- orthorhombic TaNb2BiO10 in Amm2: optB88-vdW (remark: doubtful) hole mass (harmonic mean over directions) 6.293 m_e
- realgar (arsenic monosulfide) in P21/c, applied [010]–[001] shear of +1.8%: rev-vdW-DF2 hole mass (harmonic mean over directions) 1.187 m_e, energy relative to the unstrained cell 0.383 meV/atom, shear stress 0.256 GPa
- monoclinic ordered Ge0.25Si0.75 in Cm, [100] axis strained uniaxially by -0.5%: GFN1-xTB (tight binding) hole mass (harmonic mean over directions) 0.271 m_e, energy relative to the unstrained cell 0.194 meV/atom, uniaxial stress, positive in tension -0.558 GPa
- orthorhombic Sr2TiSnO6 in Pmm2: PBE (remark: doubtful) hole mass (harmonic mean over directions) 1.172 m_e
- monoclinic ordered Cd0.75Zn0.25S in Pm, in the Cd3ZnSe4 lattice: LDA hole mass (harmonic mean over directions) 0.266 m_e
- monoclinic ordered W0.5Mo0.5SSe in Cm, [001] axis strained uniaxially by +2.4%: rVV10 hole mass (harmonic mean over directions) 0.707 m_e
- trigonal LiMgAlF6 in P-31c: LDA (remark: doubtful) hole mass (harmonic mean over directions) 2.356 m_e
- tetragonal CSi9 in I-4: PBEsol hole mass (harmonic mean over directions) 0.348 m_e
- orthorhombic AsTaF8 in Cmmm, in the SbTaF8 lattice: PBE+D3(BJ) (remark: doubtful) hole mass (harmonic mean over directions) 3.075 m_e
- Ga3AlO6 in Cm, +1.6% biaxial strain in the (001) plane: PBEsol (remark: doubtful) hole mass (harmonic mean over directions) 1.619 m_e
- Mg4SnSiO8 in F-43m: LDA (remark: doubtful) hole mass (harmonic mean over directions) 3.355 m_e
- monoclinic zirconia, (100) in-plane biaxial strain of +0.8%: PBE (remark: doubtful) hole mass (harmonic mean over directions) 2.829 m_e
- monoclinic Ga2AlSbAs2 in Cm, (001) in-plane biaxial strain of -2%: r²SCAN hole mass (harmonic mean over directions) 0.157 m_e, energy relative to the unstrained cell 8.374 meV/atom, mean in-plane stress, positive in tension -2.717 GPa
- rhombohedral CdSb2TiS6 in R3: PBEsol+U hole mass (harmonic mean over directions) 0.595 m_e
- orthorhombic PbMg3S2Se2 in Cmmm: r2SCAN+D3(BJ) hole mass (harmonic mean over directions) 0.511 m_e
- rhombohedral ordered PbHf0.5Ti0.5O3 in R3m: PBE hole mass (harmonic mean over directions) 0.672 m_e, energy relative to the Pmm2 structure 6.32 meV/atom